Calculated properties

Crystal & Symmetry & System & Functional & Remark & Result & experiment \\
\hline
orthorhombic WSSe & #44 & ultrathin sheet, 1L & PBE+D3(BJ) & - & conduction-band effective mass 0.43 m₀ & - \\
monoclinic TaVO$_5$(001) & #11 & film 12.4 angstroms in thickness & MS2 & - & E$_{vac}$ − E$_{VBM}$ 6.0 eV & - \\
cubic HfOS (hafnium oxysulfide) & #198 & (001) surface plane, film 11.3 angstroms in thickness & DFT (PBEsol) & - & E$_{vac}$ − E$_{VBM}$ 5.1 eV & - \\
monoclinic Cr$_3$Fe$_4$ & #12 & - & DFT (PBEsol) & - & magnetic moment 1.1 μB/atom & - \\
tetragonal Bi$_2$O$_2$Te (bismuth oxytelluride) & #139 & (101) surface plane, film 7.7 angstroms in thickness & DFT (PBE) & - & computed E$_g$ (direct) 1.149 eV & - \\
trigonal GeSi$_2$ & #156 & As incorporated on the Si sublattice (next to 4 Si), on 1 of 16 sublattice sites & SCAN & doubtful: the moment doesn't fit the electron count, so bands are partly filled on this k-mesh & computed widest band gap in the vicinity of the Fermi level 0.219 eV; computed HOMO-LUMO energy gap ΔE$_{HL}$ 0.000 eV & - \\
tetragonal LaCu$_2$Ge$_2$ & #139 & neutral La vacancy, supercell size: 25 atoms, reference: pure elements & WC & doubtful: it includes the strain energy of another functional's geometry & E$_f$ 5.0 eV & - \\
Zn2AsBr & R3m & sheet, 1 layer & PBE+D3(BJ) & - & mean NN distance 2.446 Å; separation of the outermost nuclei along the surface normal 3.604 Å; lattice parameter along the a axis 4.117 Å & - \\
monoclinic Cd$_6$SeTe$_5$ & #8 & - & DFT (PBEsol) & - & atomic volume 33 Å3/atom & - \\
trigonal Al$_2$NP(11$\bar{2}$0) & #156 & film 5.2 angstroms in thickness & hybrid DFT (HSE06) & - & computed bandgap 2.4 eV & - \\
GaN (gallium mononitride) & - & ε$_{biaxial}$ = +1%, strain plane (0001) & DFT (PBEsol) & - & computed widest band gap in the vicinity of the Fermi level 1.805 eV; computed HOMO-LUMO energy gap ΔE$_{HL}$ 1.805 eV & unstrained GaN (P63mc): band gap = 3.42 eV (direct) \\
tetragonal CaN$_2$ (calcium pernitride) & #139 & B incorporated on the N sublattice, on 1 of 16 sublattice sites & MS2 & doubtful: it includes the strain energy of another functional's geometry & energy of substitution -0.2 eV & - \\
tetragonal TiAu$_4$ & #87 & - & DFT (PBEsol) & - & DOS near E$_F$ (about ±0.2 eV) 0.701 states/eV per atom & - \\
trigonal Pt$_3$SSe$_5$ & #156 & - & PBE+D3(BJ) & - & DOS near E$_F$ (about ±0.4 eV) 0.242 states/eV per atom & - \\
2H-tantalum disulphide & - & - & DFT (r2SCAN) & - & DOS near E$_F$ (about ±0.2 eV) 0.730 states/eV per atom & - \\
4H-zinc monosulfide & #186 & Ga incorporated on the Zn sublattice (site 1 of 2), on 1 of 16 sublattice sites & PET-OMat-S (machine-learned potential) & - & energy of substitution 1.0 eV & - \\
rhombohedral ordered Ge$_{1.5}$Si$_{1.5}$N$_4$ & #146 & C incorporated on the N sublattice (next to 3 Ge), on 1 of 16 sublattice sites & HSE06@PBE & - & computed HOMO-LUMO energy gap ΔE$_{HL}$ 2.358 eV; total magnetization of the cell 1 μ_B; maximum local spin moment 0.241 μ_B & - \\
rock-salt indium monophosphide(001) & #225 & film 8.3 angstroms in thickness & DFT (PBE) & - & γ$_{surf}$ 0.4 J/m2 & InP (F-43m): surface energy = 0.86 J/m² (single crystal, (110) face, indentation bend fracture) \\
Na2PdAs2 & Cmcm & - & DFT (PBE) & - & atomic volume 23 Å3/atom & - \\
trigonal La$_2$O$_3$ (lanthanum sesquioxide) & #164 & N incorporated on the O sublattice (6-fold site), biaxial ε$_∥$ = -1% on (0001), doping level 1/18 & DFT (PBEsol) & - & energy of substitution 5.4 eV & - \\
monoclinic NbMoW$_2$S$_3$Se$_5$ & #6 & - & LDA+SOC & - & DOS near E$_F$ (about ±0.4 eV) 0.249 states/eV per atom & - \\
CoNiB & Fmmm & (110) surface, 5.3 Å film & DFT (PBEsol) & - & γ$_{surf}$ 3.0 J/m2 & - \\
Mg2Al3InS8 & R-3m & - & DFT (PBE) & - & computed bandgap 1.8 eV & - \\
tetragonal HfSiSe (hafnium silicon selenide) & #129 & (100) surface plane, film 3.6 angstroms in thickness & revTPSS & - & work function φ 4.6 eV & - \\